First-principles data

| Crystal | Space group | System | Theory | Result |
|---|---|---|---|---|
| InAl7N8 | Cm | Fe at the In position (Fe_In), ordered phase of the alloy | r2SCAN | shortest Fe–N bond length, q = +1 1.88 Å; distance of the Fe atom from the lattice site, charge +1 0.02 Å; shortest Fe–N bond length, q = 0 1.96 Å; distance of the Fe atom from the lattice site, charge 0 0.01 Å; shortest Fe–N bond length, q = -1 2.02 Å; distance of the Fe atom from the lattice site, charge -1 0.04 Å |
| YAl3N4 | Cm | Fe at the Y position (Fe_Y), ordered phase of the alloy | DD-RSH-CAM | shortest Fe–N bond length, q = -1 2.02 Å; distance of the Fe atom from the lattice site, charge -1 0.05 Å |